Computed values

Mg2Nb16C9 in C2/m, close pair; hybrid DFT (HSE06) (remark: doubtful: it includes the strain energy of another functional's geometry); defect–defect interaction energy (negative if attractive): -0.524 eV
MgScAu$_2$Si$_2$ in P$\bar{6}$m2, $\mathrm{v_{Si}}^{×}$, periodic cell with 24 atoms; N12; N(E) within ~0.4 eV of E$_F$: 0.365 states/eV per atom
AlB2-type YB2 in P6/mmm, Ta substituting for Y, 1 in 8; rev-vdW-DF2; N(E) within ~0.4 eV of E$_F$: 0.277 states/eV per atom
WCo in R$\bar{3}$m, (11$\bar{2}$0)-oriented surface, film 6.7 angstroms in thickness; DFT (r2SCAN); N(E) within ~0.2 eV of E$_F$: 1.012 states/eV per atom; degree of spin polarisation around E$_F$: -14.39 %; maximum site-projected spin moment: 1.779 μ_B
BaRhPd2Ga4 in R-3m; DFT (r2SCAN); formation energy: -0.64 eV/atom
GeSeTe in Pmm2; r2SCAN+D3(BJ); mean atomic volume: 28.6 Å3/atom
In$_2$PSb in P2$_1$/m, (010)-oriented surface, film 11.0 angstroms in thickness; DFT (PBEsol); γ$_{surf}$: 0.47 J/m²
K2PtCl6-type Rb$_2$HfCl$_6$, (111)-oriented surface, film 11.7 angstroms in thickness; TM; conduction band minimum below the vacuum level: 2.66 eV
CaCu$_2$P$_2$ in P4/nmm, (100)-oriented surface, film 7.9 angstroms in thickness; DFT (PBEsol); N(E) within ~0.2 eV of E$_F$: 0.453 states/eV per atom
HfTiV$_2$Se$_8$, $\mathrm{Va_{Se}}^{×}$ (next to 2 Hf and 1 V) in a sheet, periodic cell with 36 atoms; HISS (remark: doubtful: this k-mesh is coarse for a metal); E$_{vac}$ − E$_F$: 6.02 eV
IrInO$_4$ in I4$_1$md; DFT (PBEsol); lowest zone-center optical phonon frequency (negative if imaginary): 96.87 cm⁻¹
Cs2MoF6 in P-3m1, Rb substituting for Cs, 1 in 6; DFT (PBEsol); N(E) within ~0.4 eV of E$_F$: 0.464 states/eV per atom; degree of spin polarisation around E$_F$: 100 %; net μ$_{spin}$ per cell: 6 μ_B; maximum site-projected spin moment: 1.225 μ_B
AuSb$_4$Te$_7$ in P$\bar{3}$m1, $\mathrm{Bi_{Sb}}$ (site 2 of 2), 1 of 12 replaced; HSE12; N(E) within ~0.4 eV of E$_F$: 0.246 states/eV per atom
LaY$_2$In$_9$ in P4/mmm, $\mathrm{Zr_{Y}}$, 1 of 4 replaced; optB88-vdW (remark: doubtful: it includes the strain energy of another functional's geometry); substitution energy E$_{sub}$: 1.02 eV
Ti$_5$V$_2$C$_3$ in R$\bar{3}$m; hybrid DFT (HSE06); N(E) within ~0.4 eV of E$_F$: 0.575 states/eV per atom
ScGaAlInN$_4$ in Pm; DFT (PBEsol); maximum zone-centre vibrational frequency of the computational cell: 685.2 cm⁻¹; ΔE$_{mix}$ vs. Pm ScGaAl$_2$N$_4$ and Pm ScGaIn$_2$N$_4$: 44.92 meV per atom